According to HSE06, interstitial H in α-Al2O3 (R-3c) (charge 0, spin 1/2, about S6 symmetry, nucleus: Al with 6 O at 1.89 to 1.97 Å and 1 H at 1.93 Å, 1.93 Å from the atom with the most spin, mean of 2 alike) (remark: this charge is never the stable one) has an aluminum-27 nuclear quadrupole coupling eQV_zz/h of 0.63 MHz, an integrated spin magnetization in the atom's Voronoi volume of 0.003 electrons, a Ns↑ − Ns↓ in the atom's PAW sphere of -0.003 electrons and a d contribution to the site's PAW-sphere spin magnetisation of 0.006 electrons.
According to HSE06, interstitial O in wurtzite AlN (P63mc) (charge -1, spin 1/2, about Cs symmetry, nucleus: Al with 1 O at 1.73 Å and 3 N at 1.88 Å, 3.14 Å from the atom with the most spin) (remark: this charge is never the stable one) has an aluminum-27 nuclear quadrupole coupling eQV_zz/h of 11.0 MHz, a quadrupole asymmetry parameter of 0.24, an integrated spin magnetization in the atom's Voronoi volume of 0.000 electrons, a Ns↑ − Ns↓ in the atom's PAW sphere of -0.001 electrons, a l = 1 component of the spin population in the atom's PAW sphere of -0.001 electrons and a d contribution to the site's PAW-sphere spin magnetisation of 0.001 electrons.
According to HSE06, the (Al(Si) + Al(Si)) complex in diamond cubic Si (charge -1, spin 1/2, about D3d symmetry, nucleus: Al with 3 Si at 2.40 to 2.41 Å and 1 Al at 2.64 Å, part of the defect and with the most spin, mean of 2 alike) has an aluminum-27 nuclear quadrupole coupling eQV_zz/h of 11.8 MHz, a quadrupole asymmetry parameter of 0.00, an integrated spin magnetization in the atom's Voronoi volume of 0.281 electrons, a Ns↑ − Ns↓ in the atom's PAW sphere of 0.006 electrons, a l = 1 component of the spin population in the atom's PAW sphere of 0.086 electrons and a d contribution to the site's PAW-sphere spin magnetisation of 0.005 electrons.